DFT results

Na₂AuBi (Cmcm); r2SCAN with the gap of HSE06, with independent particles; 193 nm k value of the film: 1.59; index of refraction of the film at 193 nm: 1.09
CaGa₂Si₂O₈ (P1̄), gap: HSE06, wavelength: 589, thickness: 500; r2SCAN+rVV10 with independent particles and HSE06's gap; difference in optical absorption threshold between polarizations: 0.39 eV; optical absorption coefficient α at 589 nm: 0.00 per μm; theoretical maximum solar cell efficiency for a film 500 nm thick: 0.0 %; ε_∞ (IPA): 2.63; Abbe number V_d: 65.6
wurtzite magnesium telluride (P6₃mc); r2SCAN+rVV10; crystal density: 3.77 g/cm³; E_compound − E_competing phases: -493 meV per atom; cohesive energy (E_coh): 3.19 eV atom⁻¹; vs observed: density 3.85 g/cm³ (wurtzite); MgTe (phase not stated): cohesive energy 132 kcal/mol, or 2.86 eV per atom (four-coordinate structure)
Sc₂ZrTe₄ (C2/m); r2SCAN; ΔE_f: -1.30 eV atom⁻¹
CsAu2In2 (I4/mmm); r2SCAN; minimum over directions of the r2SCAN phonon-limited resistivity ρ at room temperature: 34.60 μΩ cm; r2SCAN electrical resistivity anisotropy ratio (max/min): 1.98; ρ_ph(77 K) from Ziman's formula with r2SCAN: 9.62 μΩ cm; temperature coefficient of the phonon-limited resistivity at room temperature in r2SCAN: 0.338 % per K; r2SCAN Drude scattering time τ at room temperature: 5.7 fs; r2SCAN plasma frequency: 4.54 eV
Ba₂Cu₂O₃ (C2/m); r2SCANh; electronic contribution to the dielectric constant: 3.92; lowest optical phonon frequency at Γ: 55 cm-1; frequency of the highest optical mode at the Γ point (LO–TO splitting included): 811 cm-1
Heusler Ni₂NbGa (Fm3̄m); r2SCAN; magnetic moment per atom: 0.00 Bohr magnetons per atom
Y6Te2S (P21/c), (011) surface; r2SCAN; surface formation energy: 0.92 J m⁻²
Ti3MnCo4 (Im-3m); r2SCAN; magnetic moment per atom: 0.84 Bohr magnetons per atom
Li₂BaPb₃ (P6/mmm); r2SCAN; ΔE_f: -0.51 eV atom⁻¹
perovskite gadolinium orthogallate; HSE06; thermal-conductivity-weighted median phonon mean free path at room temperature from HSE06 BTE calculations: 55.5 nm; four-phonon scattering rate normalized to the total rate for heat-carrying phonons at room temperature (BTE at the HSE06 level): 6.0 %
ordered Mg₀.₅Cd₀.₅Te (P4̄m2), temperature: 300; Boltzmann equation in PET-MAD, on a structure that the potential relaxed and DFT didn't; directionally averaged lattice contribution to the thermal conductivity at room temperature (MLFF + BTE): 6.05 W/mK; lattice thermal conductivity (LTC) along the highest-LTC direction, MLFF-based BTE, 300 K: 6.16 W/mK; lattice thermal conductivity along the least conductive direction at room temperature (BTE, machine-learned potential): 5.84 W/mK; lattice thermal conductivity anisotropy ratio κ_max/κ_min at room temperature (BTE, machine-learned potential): 1.05; average isotopically pure lattice thermal conductivity at room temperature (BTE, machine-learning potential): 6.20 W/mK; average phonon broadening relative to mode frequency at room temperature from the BTE with a machine-learning force field: 1.21 %
SiTeS (P2₁/c), (100) slab; r2SCAN; ionisation energy: 5.88 eV
Sr2Zn5Si3 (P4mm); r2SCAN; computed energy gap: 0.00 eV
LaF3 (P63/mmc); AMSET without the carriers' screening of phonons (r2SCAN's bands fitted to HSE06's, with spin-orbit coupling); AMSET-calculated electron mobility μ_e at 600 K: 0.0 cm² V⁻¹ s⁻¹; maximum n-type power factor at 600 K (AMSET): 0.3 μW/(cm K²); AMSET-predicted Seebeck coefficient α at 600 K for 10¹⁹ cm⁻³ electron doping: -640 μV/K; peak dimensionless figure of merit for electron carriers at 600 K with an assumed phonon thermal conductivity κ_ph: 0.02; AMSET electron mobility along the second-best axis at 600 K: 0.0 cm² V⁻¹ s⁻¹; inverse electron lifetime due to polar phonons in the impurity-free crystal at 600 K: 1250.1 per ps
Th₂Se₅ (Pbcn), temperature: 600, bands: hse06, doping: 19; r2SCAN's bands fitted to HSE06's (with spin-orbit coupling); bandgap of the input band structure (HSE06 with spin-orbit coupling, negative if the bands overlap): 1.30 eV